Simulation summary

cubic GaAs, substitutional antimony impurity at the gallium site | r²SCAN with HSE06 band edges | transition level above valence band (+2/+1): 0.62 eV | transition level below conduction band (+2/+1): 0.73 eV | transition level above valence band (+1/0): 1.04 eV | transition level below conduction band (+1/0): 0.31 eV
BeCN$_2$ in I-4m2, substitutional lithium impurity at the beryllium site | DD-RSH-CAM (remark: further charges may be stable) | transition level above valence band (0/-1): 1.17 eV | transition level below conduction band (0/-1): 5.30 eV
ZrOTe in P4/nmm, substitutional nitrogen impurity at the tellurium site | HSE06 | transition level above valence band (+1/-1): 0.63 eV | transition level below conduction band (+1/-1): 0.66 eV
rutile TiO$_2$, substitutional gallium impurity at the titanium site next to an oxygen-site vacancy | HSE06 (remark: sensitive to the host's soft mode) | transition level above valence band (+2/+1): 0.33 eV | transition level below conduction band (+2/+1): 3.05 eV | transition level above valence band (+1/0): 3.13 eV | transition level below conduction band (+1/0): 0.26 eV
Mg$_2$Ti$_3$O$_8$ in P6$_3$mc, hydrogen interstitial | HSE06 (remark: further charges may be stable) | transition level above valence band (+1/0): 3.91 eV | transition level below conduction band (+1/0): 0.48 eV
GaVO$_4$ in C2/m, substitutional molybdenum impurity at the vanadium site | DD-RSH-CAM (remark: further charges may be stable) | transition level above valence band (+1/0): 2.58 eV | transition level below conduction band (+1/0): 2.25 eV
CuGaSeS in I2$_1$2$_1$2$_1$, substitutional silicon impurity at the gallium site | HSE06 | transition level above valence band (+1/0): 1.72 eV | transition level below conduction band (+1/0): 0.02 eV
sphene (CaTiSiO$_5$) in C2/c, substitutional niobium impurity at the titanium site | DD-RSH-CAM (remark: further charges may be stable) | transition level above valence band (+1/0): 4.70 eV | transition level below conduction band (+1/0): 1.65 eV
InGa$_2$Sb$_3$ in Cc, substitutional silicon impurity at the gallium site, site 4a at 0.0 0.42 -0.0 | HSE06 | transition level above valence band (+1/0): 0.64 eV | transition level below conduction band (+1/0): 0.00 eV
skutterudite Co$_2$Ge$_3$S$_3$ in R-3, substitutional bromine impurity at the sulfur site, site 18f at 0.05 0.45 0.1 | r²SCAN with HSE06 band edges (remark: further charges may be stable) | transition level above valence band (+1/0): 1.14 eV | transition level below conduction band (+1/0): 0.05 eV
Ba$_2$CaTe$_3$ in P-3m1, substitutional nitrogen impurity at the tellurium site, site 2d at 1/3 2/3 0.86 | r²SCAN+rVV10 with HSE06 band edges | transition level above valence band (+2/+1): 0.57 eV | transition level below conduction band (+2/+1): 1.61 eV | transition level above valence band (+1/0): 0.59 eV | transition level below conduction band (+1/0): 1.59 eV | transition level above valence band (0/-1): 1.03 eV | transition level below conduction band (0/-1): 1.15 eV
4M-YSeF, hydrogen interstitial | r²SCAN with HSE06 band edges | transition level above valence band (+1/-1): 1.65 eV | transition level below conduction band (+1/-1): 1.40 eV
Hf7ZrO16 in P1, Zr vacancy | r²SCAN with HSE06 band edges | transition level above valence band (-3/-4): 1.85 eV | transition level below conduction band (-3/-4): 4.06 eV
grossular garnet Ca$_3$Al$_2$Si$_3$O$_{12}$, substitutional lithium impurity at the calcium site | HSE06 (remark: further charges may be stable) | transition level above valence band (0/-1): 0.97 eV | transition level below conduction band (0/-1): 6.10 eV
HoCuS$_2$ in Pnma, sulfur-site vacancy, site 4c at 0.3 0.25 0.26 | DD-RSH-CAM (remark: further charges may be stable; 4f levels left out) | transition level above valence band (+2/0): 1.63 eV | transition level below conduction band (+2/0): 1.40 eV
ZnTe in F-43m, substitutional aluminum impurity at the zinc site next to the hydrogen interstitial | HSE06 | transition level above valence band (+2/0): 0.44 eV | transition level below conduction band (+2/0): 1.80 eV
hexagonal La$_2$O$_3$ in P-3m1, silicon interstitial | DD-RSH-CAM (remark: further charges may be stable) | transition level above valence band (+4/+2): 4.16 eV | transition level below conduction band (+4/+2): 2.14 eV | transition level above valence band (+2/0): 5.06 eV | transition level below conduction band (+2/0): 1.23 eV
Li$_2$HfF$_6$ in P-31m, lithium-site vacancy | r²SCAN with HSE06 band edges | transition level above valence band (+1/0): 0.67 eV | transition level below conduction band (+1/0): 9.24 eV | transition level above valence band (0/-1): 1.35 eV | transition level below conduction band (0/-1): 8.55 eV
Cu$_2$Al$_2$Se$_3$S in C2, substitutional fluorine impurity at the selenium site, site 2a at 0 0.73 0 | HSE06 | transition level above valence band (+1/-1): 1.82 eV | transition level below conduction band (+1/-1): 0.64 eV
YSc$_5$N$_6$ in C2/m, scandium self-interstitial | DD-RSH-CAM (remark: further charges may be stable) | transition level above valence band (+3/+2): 0.97 eV | transition level below conduction band (+3/+2): 0.00 eV | transition level above valence band (+2/+1): 0.97 eV | transition level below conduction band (+2/+1): 0.00 eV | transition level above valence band (+1/0): 0.97 eV | transition level below conduction band (+1/0): 0.00 eV
Ba$_2$BiInSe$_5$ in Cmc2$_1$, substitutional nitrogen impurity at the selenium site, site 4a at 0 0.04 0.63 | DD-RSH-CAM (remark: further charges may be stable) | transition level above valence band (0/-1): 0.67 eV | transition level below conduction band (0/-1): 1.36 eV
α-CaAlF$_5$ in C2/c, fluorine-site vacancy, site 8f at 0.22 0.02 0.61 | r²SCAN with HSE06 band edges | transition level above valence band (+1/0): 7.13 eV | transition level below conduction band (+1/0): 2.50 eV | transition level above valence band (0/-1): 8.16 eV | transition level below conduction band (0/-1): 1.48 eV
Ba$_3$Si$_2$B$_6$O$_{16}$ in P-1, oxygen-site vacancy, site 2i at 0.37 0.95 0.2 | DD-RSH-CAM (remark: further charges may be stable) | transition level above valence band (+2/0): 5.21 eV | transition level below conduction band (+2/0): 4.41 eV
Ca3Si8P14 in P21/c, C on P's site, site 4e at 0.42 0.68 0.72 | r²SCAN with HSE06 band edges | transition level above valence band (0/-1): 0.04 eV | transition level below conduction band (0/-1): 1.49 eV
perovskite CaZrS3 in Pnma, Zr on Ca's site | r²SCAN with HSE06 band edges (remark: further charges may be stable) | transition level above valence band (+2/+1): 1.92 eV | transition level below conduction band (+2/+1): 0.10 eV
NaRhZrO$_4$ in Imma, substitutional nitrogen impurity at the oxygen site, site 8h at 0 0.05 0.25 | r²SCAN with HSE06 band edges | transition level above valence band (+1/0): 0.84 eV | transition level below conduction band (+1/0): 2.24 eV | transition level above valence band (0/-1): 1.80 eV | transition level below conduction band (0/-1): 1.28 eV
sillimanite (Al$_2$SiO$_5$), aluminum self-interstitial | HSE06 | transition level above valence band (+3/+2): 4.51 eV | transition level below conduction band (+3/+2): 2.56 eV | transition level above valence band (+2/+1): 4.73 eV | transition level below conduction band (+2/+1): 2.34 eV | transition level above valence band (+1/0): 5.21 eV | transition level below conduction band (+1/0): 1.86 eV
BN in F-43m, N vacancy | HSE06 (remark: v_N can rearrange into a lower defect) | transition level above valence band (+3/+2): 0.49 eV | transition level below conduction band (+3/+2): 5.31 eV | transition level above valence band (+2/+1): 0.64 eV | transition level below conduction band (+2/+1): 5.15 eV | transition level above valence band (+1/0): 4.66 eV | transition level below conduction band (+1/0): 1.14 eV
defect-spinel Al$_2$S$_3$, substitutional titanium impurity at the aluminum site, site 16h at 0 0.02 0.67 | HSE06 | transition level above valence band (+1/0): 0.89 eV | transition level below conduction band (+1/0): 1.69 eV | transition level above valence band (0/-1): 2.44 eV | transition level below conduction band (0/-1): 0.15 eV
HfZr3O8 in I-42m, Nd on Zr's site, site 2b at 0 0 0.5 | HSE06 (remark: 4f levels left out) | transition level above valence band (+1/-1): 1.16 eV | transition level below conduction band (+1/-1): 4.68 eV
monoclinic ZrO2 in P21/c, Ba on Zr's site | HSE06 (remark: the host may rearrange around Ba_Zr(0)) | transition level above valence band (0/-2): 1.59 eV | transition level below conduction band (0/-2): 3.62 eV
CuMg$_2$InS$_4$ in I-42m, substitutional lithium impurity at the magnesium site | HSE06 (remark: further charges may be stable) | transition level above valence band (0/-1): 0.45 eV | transition level below conduction band (0/-1): 1.95 eV